Calculated properties

Q: What does r2SCAN+rVV10 give for orthorhombic K3TaS4 (Pnma)?
A: The hydrostatic pressure coefficient of the energy gap is -16.7 meV/GPa, the calculated bandgap volume deformation potential α_V is 0.36 eV, the calculated logarithmic volume derivative of the minimum direct bandgap is 0.36 eV and the bulk modulus of elasticity is 21.3 GPa.

Task: estimate the r2SCAN result for monoclinic ZnBe2Te3 (Cc).
Answer: hydrostatic pressure coefficient of the energy gap -33.0 meV/GPa, calculated bandgap volume deformation potential α_V 1.84 eV and bulk modulus of elasticity 55.7 GPa

Q: What does r2SCAN+rVV10 shifted to the HSE06 gap give for NaLiCaBr4 (Imma)?
A: The a-axis refractive index at 589 nm is 1.74, the n (E ∥ b, λ = 589 nm) is 1.75 and the index of refraction for c-polarized light (589 nm) is 1.75.

Q: What does r2SCAN give for orthorhombic Mg5IrAu2 (Pbam)?
A: The E_f is -0.46 eV atom⁻¹.

Task: estimate the r2SCAN result for trigonal Cs3KMg2F9 (P-3m1).
Answer: resistivity–mean free path product along the worst axis 113 ×10⁻¹⁶ Ω m² and spin polarisation of the current -100 %

Q: What does r2SCAN+rVV10 shifted to the HSE06 gap give for K2Pb2S3 (I213)?
A: The static index of refraction (electronic only) is 2.52, the optical permittivity ε_opt is 6.37, the index of refraction at 589 nm is 2.99, the direct absorption edge (α = 1 μm⁻¹) is 2.27 eV, the calculated offset of the absorption onset above the band gap is 0.05 eV and the direct absorption edge (α = 10 μm⁻¹) is 2.41 eV.

Q: What does r2SCAN+rVV10 give for monoclinic K3Cu3Ta2Se8 (C2/c)?
A: The m_e* along b is 2.7 m_0, the CB effective mass m_e* at 8° from the a* direction is 2.8 m_0 and the m_e* at 8° from c is 11 m_0.

Q: What does r2SCAN give for rhombohedral barium cerium oxide?
A: The hydrostatic pressure coefficient of the energy gap is 11.4 meV/GPa, the calculated bandgap volume deformation potential α_V is -1.34 eV, the calculated logarithmic volume derivative of the minimum direct bandgap is -1.34 eV and the bulk modulus of elasticity is 118 GPa.

Task: estimate the HSE06 result for trigonal BiPt2Te3 (P-3m1).
Answer: calculated bandgap 0.00 eV

Q: What does r2SCAN+U+rVV10 give for CsMgFe2Cl8 (P-1)?
A: The conduction-band density-of-states effective mass is 17 m_0, the effective density of states for electrons at room temperature is 1.7e+21 cm^-3, the energy separation to the next conduction band of the same spin is 0.02 eV, the hole density-of-states effective mass is 14 m_0, the effective DOS N_v (T = 300 K) is 1.4e+21 cm^-3 and the E(VB) − E(VB−1) in the spin channel of the valence-band maximum is 0.04 eV.

Q: What does r2SCAN give for tetragonal Sc2CrZnC (P4/mmm)?
A: The E_f is -0.40 eV atom⁻¹.

Task: estimate the r2SCAN+rVV10 result for monoclinic Tl2Sr3Cl8 (C2/m).
Answer: energy separation between the two highest valence bands 0.09 eV